galena (PbS) in Fm-3m, No. 225 (+3% shear strain between [110] and [001]) was studied in rVV10, where its lowest optical phonon frequency at Γ (imaginary shown as negative) equals 49.92 cm-1.
Li2RbSbBr6 in R-3, No. 148 (+0.8% biaxial strain in the (0001) plane) was studied in PET-MAD-S 1.6 (machine-learned potential), where its lowest optical phonon frequency at Γ (imaginary shown as negative) equals 37.68 cm-1.
L21 SnCo2Sc (+1.5% biaxial strain in the (001) plane) was studied in PET-OMat-S (machine-learned potential), where its lowest optical phonon frequency at Γ (imaginary shown as negative) equals 175.8 cm-1.
PdRb2Se2 in Immm, No. 71 was studied in r2SCAN, where its lowest optical phonon frequency at Γ (imaginary shown as negative) equals 53.80 cm-1, its direction-averaged lattice contribution to the thermal conductivity at 300 K equals 2.183 W/mK and its isotropic average of the lattice thermal conductivity tensor at 300 K in the absence of isotopic disorder equals 2.209 W/mK.
Within PBEsol, La2O in P63mc is found to have a lowest optical phonon frequency at Γ (imaginary shown as negative) of 17.30 cm-1.
Ga5In2As6Sb in R3m, No. 160 was studied in PET-OMAD-S (machine-learned potential), where its lowest optical phonon frequency at Γ (imaginary shown as negative) equals 24.29 cm-1.
fluorite-type In2Pt (+2.25% uniaxial strain along [110]) was studied in HSE06, where its lowest optical phonon frequency at Γ (imaginary shown as negative) equals 128.3 cm-1.
Within PBEsol, RhIr3Ti2Ta2 in Fmmm, No. 69 (on the lattice of Ta2Mn2Ir3Rh) (remark: doubtful: it relaxed to a cell whose proportions differ from the given one's by over 8%) is found to have a lowest optical phonon frequency at Γ (imaginary shown as negative) of 77.31 cm-1.
tetra-auricupride (CuAu) (+1% uniaxial strain along [100]) was studied in r2SCAN, where its lowest optical phonon frequency at Γ (imaginary shown as negative) equals 135.8 cm-1.
Within PET-OMat-S (machine-learned potential), IrCo3GeSi3 in R3, No. 146 is found to have a lowest optical phonon frequency at Γ (imaginary shown as negative) of 106.5 cm-1.
rhombohedral As2Te3 (+1.6% biaxial strain in the (0001) plane) was studied in LDA, where its lowest optical phonon frequency at Γ (imaginary shown as negative) equals 33.13 cm-1.
GeBi2SeTe3 in R3m, No. 160 (+3.6% biaxial strain in the (11-20) plane, other dimensions held) was studied in rVV10, where its lowest optical phonon frequency at Γ (imaginary shown as negative) equals 20.30 cm-1.
delafossite InCuO2 (+0.75% uniaxial strain along [11-20]) was studied in MACE-MPA-0 (machine-learned potential), where its lowest optical phonon frequency at Γ (imaginary shown as negative) equals 112.2 cm-1.
KAsF6 in R-3 (+3% uniaxial strain along [0001]) was studied in PBEsol, where its lowest optical phonon frequency at Γ (imaginary shown as negative) equals 25.09 cm-1, its average ε_∞ equals 1.978, its direction-averaged n(0) equals 1.406 and its optical anisotropy Δn (n_e − n_o) equals 0.010.
Within MACE-MPA-0+D3(BJ) (machine-learned potential), KMg4Sb3 in R-3m (+2% biaxial strain in the (0001) plane) is found to have a lowest optical phonon frequency at Γ (imaginary shown as negative) of 49.52 cm-1.
1T-PtS2 in P-3m1 (-3% biaxial strain in the (10-10) plane) was studied in HSE06+D3, where its lowest optical phonon frequency at Γ (imaginary shown as negative) equals 328.5 cm-1.
Ga2Al3PAs4 in Imm2, No. 44 was studied in HSE12, where its lowest optical phonon frequency at Γ (imaginary shown as negative) equals 72.13 cm-1.
VNbB8 in C2/m, No. 12 (at 3 GPa) was studied in r2SCAN, where its lowest optical phonon frequency at Γ (imaginary shown as negative) equals 232.9 cm-1.
Ga2Br4ICl in Cm, No. 8 was studied in MACE-MPA-0+D3(BJ) (machine-learned potential), where its lowest optical phonon frequency at Γ (imaginary shown as negative) equals 58.53 cm-1.
Within r2SCAN, L10 PtCo in P4/mmm, No. 123 is found to have a lowest optical phonon frequency at Γ (imaginary shown as negative) of 155.3 cm-1.
Within HISS, rutile SnO2 in P42/mnm (+1.5% biaxial strain in the (100) plane, other dimensions held) is found to have a lowest optical phonon frequency at Γ (imaginary shown as negative) of 157.7 cm-1.
Within HSE06, IrLaGeN in P4/nmm, No. 129 is found to have a lowest optical phonon frequency at Γ (imaginary shown as negative) of 64.15 cm-1.
Within r2SCAN, IrLaCa in P3m1, No. 156 is found to have a lowest optical phonon frequency at Γ (imaginary shown as negative) of 85.56 cm-1.
AlInNSb in P3m1, No. 156 was studied in PBEsol, where its lowest optical phonon frequency at Γ (imaginary shown as negative) equals 59.33 cm-1.
IrLiRb2Br6 in P-3m1, No. 164 (-1.2% biaxial strain in the (11-20) plane) was studied in r2SCAN, where its lowest optical phonon frequency at Γ (imaginary shown as negative) equals 26.35 cm-1, its average ε_∞ equals 3.338 and its direction-averaged n(0) equals 1.827.
Within HSE06+D3, PH4Br in P4/nmm, No. 129 (+1.5% shear strain between [100] and [001]) is found to have a lowest optical phonon frequency at Γ (imaginary shown as negative) of 62.45 cm-1.
ZrHf2S2Se4 in C2/m, No. 12 was studied in rVV10, where its lowest optical phonon frequency at Γ (imaginary shown as negative) equals 52.70 cm-1.
Within PET-OMAD-S (machine-learned potential), Mg2RbKAs2 in P4mm, No. 99 is found to have a lowest optical phonon frequency at Γ (imaginary shown as negative) of 77.91 cm-1, a direction-averaged lattice contribution to the thermal conductivity at 300 K of 2.273 W/mK, a basal-plane (⊥ c) lattice thermal conductivity at T = 300 K of 2.977 W/mK, a κ_ph ∥ c at 300 K of 0.867 W/mK and an isotropic average of the lattice thermal conductivity tensor at 300 K in the absence of isotopic disorder of 2.311 W/mK.
GaMg3La4 in R-3m, No. 166 (at 1 GPa) was studied in r2SCAN, where its lowest optical phonon frequency at Γ (imaginary shown as negative) equals 63.27 cm-1.
Within PBEsol, Ba2Y2O5 in C2/m (-4.5% uniaxial strain along [100], other dimensions held) is found to have a lowest optical phonon frequency at Γ (imaginary shown as negative) of 94.33 cm-1, an average ε_∞ of 4.370 and a direction-averaged n(0) of 2.090.
Cu2LiSb2 in I4/mmm, No. 139 was studied in PBEsol, where its lowest optical phonon frequency at Γ (imaginary shown as negative) equals -98.89 cm-1.
anatase TiO2 in I41/amd was studied in rVV10, where its lowest optical phonon frequency at Γ (imaginary shown as negative) equals 123.2 cm-1.